## trigonal Bi3Mg4Ba2Sb [P3m1], (01-12) face
DFT (r2SCAN) results
γ_surf: 0.4 J m⁻²

## Mg4HgCd2ZnSb16 [P1], (110) surface
r2SCAN+rVV10 results
γ_surf: 0.4 J m⁻²

## orthorhombic Cd3RbCsTe4 [Ima2], (321) face
r2SCAN+rVV10 results
γ_surf: 0.3 J m⁻²

## NbC8 [P6/mmm], (10-12) surface
DFT (PBEsol) results
γ_surf: 0.3 J m⁻²

## monoclinic Mo2U2C3 [C2/m], (100) face
DFT (PBEsol) results
γ_surf: 2.4 J m⁻²

## orthorhombic SnGa2MoTa8 [Cccm], (010) face
DFT (PBEsol) results
γ_surf: 2.1 J m⁻²

## monoclinic Mo3O6F2 [P2/m], (100) face
DFT (r2SCAN) results
remark: perhaps lowered by a distortion
γ_surf: 0.6 J m⁻²

## tetragonal Bi3Ga4Sb [I-42m], (001) face
DFT (r2SCAN) results
γ_surf: 0.6 J m⁻²

## orthorhombic bismuth indate [Pnma], (110) face
DFT (r2SCAN) results
γ_surf: 0.9 J m⁻²

## monoclinic Sn4PS2Cl [C2], (001) face
r2SCAN+rVV10 results
γ_surf: 0.3 J m⁻²

## InAlP2 [P-4m2], (113) surface
r2SCAN+rVV10 results
γ_surf: 1.1 J m⁻²

## Na2BiNbO6 [P21/c], (110) surface
DFT (r2SCAN) results
remark: may be polar
γ_surf: 1.1 J m⁻²

## orthorhombic Re2BaSi2 [Fddd], (110) face
DFT (r2SCAN) results
remark: perhaps lowered by a distortion
γ_surf: 1.1 J m⁻²

## tetragonal Ta2HfSb [P4_2/mmc], (101) face
r2SCAN+rVV10 results
γ_surf: 1.9 J m⁻²

## hexagonal Al6CuGe2 [P-62m], (10-10) face
DFT (r2SCAN) results
γ_surf: 0.6 J m⁻²

## monoclinic GeAs2Te4 [Cm], (112) face
r2SCAN+rVV10 results
γ_surf: 0.4 J m⁻²

## tetragonal Cd2Cs4GeSiTe8 [P-42m], (201) face
r2SCAN+rVV10 results
γ_surf: 0.3 J m⁻²

## monoclinic YScO4 [Cm], (010) face
DFT (r2SCAN) results
γ_surf: 1.4 J m⁻²

## tetragonal RuNiLaP2 [I-4m2], (001) face
DFT (r2SCAN) results
γ_surf: 1.1 J m⁻²

## tetragonal GaIn4Ru20Sc15 [I4/m], (101) face
DFT (r2SCAN) results
γ_surf: 1.9 J m⁻²

## Er4Pt3Ga [Pmm2], (112) surface
DFT (r2SCAN) results
γ_surf: 1.3 J m⁻²

## rhombohedral NbNOF6 [R3], (2-1-13) face
r2SCAN+rVV10 results
remark: perhaps lowered by a distortion
γ_surf: 0.2 J m⁻²

## orthorhombic gallium(III) antimonide [Pbam], (601) face
r2SCAN+rVV10 results
γ_surf: 0.6 J m⁻²

## TaMo8Fe [P4/m], (310) surface
DFT (r2SCAN) results
γ_surf: 3.0 J m⁻²